Computed values

With r2SCAN-L, we obtain for Ge1 Li1 Na1 O6 Te1 in R3 (+2% (0001) biaxial strain) a calculated minimum vertical band gap of 3.451 eV.